First-principles data

We ran GGA-PBEsol on a V<sub>Cd</sub> (q = 0) center (next to 3 S and 1 Se) in trigonal Cd<sub>2</sub>Zn<sub>6</sub>S<sub>7</sub>Se in No. 156 (48-atom host supercell) and found that its mean outward shift of the defect site's first shell of neighbours is -0.290 Å and its largest shift of a host atom is 0.299 Å.
We ran PBE+D3(BJ) on a Sb<sub>Te</sub> (q = 0) center in rhombohedral Sb<sub>2</sub>Se<sub>2</sub>Te in No. 160 (35-atom supercell at +2% (0001) epitaxial strain) and found that its mean outward shift of the defect site's first shell of neighbours is -0.129 Å and its largest shift of a host atom is 0.153 Å.
We ran GGA-PBE on a neutral Ta vacancy in ScTaO4 in C2/c (24-atom cell) and found that its mean outward shift of the defect site's first shell of neighbours is 0.306 Å and its largest shift of a host atom is 0.358 Å.
When a neutral W vacancy in hexagonal WSi2 in P6222 (27-atom cell) is calculated with GGA-PBEsol, the mean outward shift of the defect site's first shell of neighbours is -0.059 Å and the largest shift of a host atom is 0.124 Å.
When an Al<sub>V</sub> (q = 0) center in V<sub>2</sub>AlC MAX phase (32-atom host supercell) is calculated with r²SCAN, the mean outward shift of the defect site's first shell of neighbours is 0.031 Å and the largest shift of a host atom is 0.044 Å.
When a neutral O vacancy (next to 1 Ge and 2 Si) in GeSiO4 in P21/c (36-atom cell) is calculated with GGA-PBEsol, the mean outward shift of the defect site's first shell of neighbours is -0.035 Å and the largest shift of a host atom is 0.308 Å.
We ran GGA-PBEsol on a C<sub>Si</sub> (q = 0) center (next to 4 Ge) in orthorhombic Si<sub>4</sub>CGe<sub>3</sub> in No. 38 (32-atom host supercell) and found that its mean outward shift of the defect site's first shell of neighbours is -0.293 Å and its largest shift of a host atom is 0.305 Å.
When a V<sub>O</sub> (q = 0) center (site 3 of 3) in orthorhombic GeSi<sub>3</sub>O<sub>8</sub> in No. 65 (24-atom host supercell) is calculated with r²SCAN, the mean outward shift of the defect site's first shell of neighbours is -0.029 Å and the largest shift of a host atom is 0.079 Å.
When a V<sub>S</sub> (q = 0) center in cubic SnS<sub>2</sub> in No. 227 (24-atom host supercell) is calculated with GGA-PBE, the mean outward shift of the defect site's first shell of neighbours is 0.106 Å and the largest shift of a host atom is 0.451 Å.
When a V<sub>O</sub> (q = 0) center (site 2 of 2) in tetragonal CaPbMo<sub>2</sub>O<sub>8</sub> in No. 82 (24-atom host supercell) is calculated with r²SCAN, the mean outward shift of the defect site's first shell of neighbours is 0.023 Å and the largest shift of a host atom is 0.277 Å.
When a V<sub>O</sub> (q = 0) center (site 4 of 8) in trigonal MgZn<sub>3</sub>O<sub>4</sub> in No. 156 (48-atom host supercell) is calculated with r²SCAN, the mean outward shift of the defect site's first shell of neighbours is -0.087 Å and the largest shift of a host atom is 0.332 Å.
We ran r²SCAN on a Ru<sub>Rh</sub> (q = 0) center in hexagonal Ru<sub>3</sub>Rh in No. 187 (36-atom host supercell) and found that its mean outward shift of the defect site's first shell of neighbours is -0.013 Å and its largest shift of a host atom is 0.015 Å.
When a V<sub>Cd</sub> (q = 0) center (next to 4 S) in tetragonal Zn<sub>2</sub>Cd<sub>3</sub>S<sub>4</sub>Te in No. 119 (30-atom host supercell) is calculated with GGA-PBEsol, the mean outward shift of the defect site's first shell of neighbours is -0.116 Å and the largest shift of a host atom is 0.177 Å.
When a Ga<sub>In</sub> (q = 0) center in rhombohedral InGaNSb in No. 160 (28-atom host supercell) is calculated with GGA-PBEsol, the mean outward shift of the defect site's first shell of neighbours is -0.208 Å and the largest shift of a host atom is 0.209 Å.
We ran GGA-PBE on a V<sub>N</sub> (q = 0) center (site 8 of 8) in monoclinic Si<sub>5</sub>GeN<sub>8</sub> in No. 6 (28-atom host supercell) and found that its mean outward shift of the defect site's first shell of neighbours is -0.075 Å and its largest shift of a host atom is 0.155 Å.
We ran r²SCAN on a V<sub>Cu</sub> (q = 0) center in orthorhombic AgCuS in No. 63 (24-atom host supercell) and found that its mean outward shift of the defect site's first shell of neighbours is -0.030 Å and its largest shift of a host atom is 0.292 Å.